Simulation summary

With dielectric-dependent range-separated hybrid r²SCAN, we obtain for Nb on Mo's site beside a vacancy of S in free-standing monolayer 2H-MoS2 a ground-state charge for electron chemical potential at midgap of -1 e, a highest stable charge state of 1 e and a lowest thermodynamically stable charge state of -1 e. With detailed balance with unit sticking on optB88-vdW//rev-vdW-DF2, we obtain for Mo(110) with adsorbed CH$_{3}$CHO (remark: the same calculation in rev-vdW-DF2 missed its lab check on binding energies) a log10 of the thermal desorption rate constant k$_{des}$ in s⁻¹ at 200 °C of -4.2, a log10 of the thermal desorption rate constant k$_{des}$ in s⁻¹ at 300 °C of -0.4 and a log10 of the thermal desorption rate constant k$_{des}$ in s⁻¹ at 400 °C of 2.3.